Computed values

Q: What does r2SCAN+D3(BJ) give for TaPO5 [P4/nmm]?
A: The frequency of the lowest Γ-point optical mode (negative values denote imaginary frequencies) is -42.93 1/cm, the ⟨ε_∞⟩ is 3.735, the zero-frequency electronic refractive index (directional average) is 1.933 and the double refraction (n_e − n_o) is 0.060.

Q: What does r²SCAN give for MgYSn2 [P4/mmm]?
A: The frequency of the lowest Γ-point optical mode (negative values denote imaginary frequencies) is 82.86 1/cm.

Task: estimate the PBEsol+D3(BJ)-ATM result for BaH6IrNa [F-43m, #216].
Answer: frequency of the lowest Γ-point optical mode (negative values denote imaginary frequencies) 118.5 1/cm, ⟨ε_∞⟩ 3.954, zero-frequency electronic refractive index (directional average) 1.988 and double refraction (n_e − n_o) 0.000

Task: estimate the GGA-PBEsol result for Cd5STe5Zn [P3m1, #156].
Answer: frequency of the lowest Γ-point optical mode (negative values denote imaginary frequencies) 18.92 1/cm, direction-averaged lattice contribution to the thermal conductivity at 300 K 3.043 W/m·K, κ_L (⊥ c, 300 K) 3.261 W/m·K and average lattice thermal conductivity of the isotopically pure crystal at 300 K 3.079 W/m·K

Task: estimate the HSE result for ordered Cd0.5Mg0.5O [P4/mmm, #123].
Answer: frequency of the lowest Γ-point optical mode (negative values denote imaginary frequencies) 117.6 1/cm

Task: estimate the r²SCAN result for AlAsPSc [R3m, #160] (-0.5% biaxial strain parallel to (11-20)).
Answer: frequency of the lowest Γ-point optical mode (negative values denote imaginary frequencies) 33.30 1/cm, ⟨ε_∞⟩ 8.127 and zero-frequency electronic refractive index (directional average) 2.851

Task: estimate the SevenNet-0 (machine-learned potential) result for TaNbAs2O10 [Amm2].
Answer: frequency of the lowest Γ-point optical mode (negative values denote imaginary frequencies) 42.70 1/cm

Q: What does PET-MAD-S 1.6 (machine-learned potential) give for CdPb2S3 [Immm, #71]?
A: The frequency of the lowest Γ-point optical mode (negative values denote imaginary frequencies) is 14.51 1/cm.

Q: What does PET-OMat-S (machine-learned potential) give for BiGaIn4P4 [Imm2, #44]?
A: The frequency of the lowest Γ-point optical mode (negative values denote imaginary frequencies) is 29.99 1/cm.

Q: What does GGA-PBEsol give for CuGaRhTi [F-43m, #216] (-2.4% biaxial strain parallel to (111))?
A: The frequency of the lowest Γ-point optical mode (negative values denote imaginary frequencies) is 112.5 1/cm.

Q: What does PET-OMat-S (machine-learned potential) give for LiInS2 [P-4m2]?
A: The frequency of the lowest Γ-point optical mode (negative values denote imaginary frequencies) is 95.47 1/cm.

Q: What does SG4 give for LiSr2AuO4 [P4/mmm]?
A: The frequency of the lowest Γ-point optical mode (negative values denote imaginary frequencies) is 99.30 1/cm.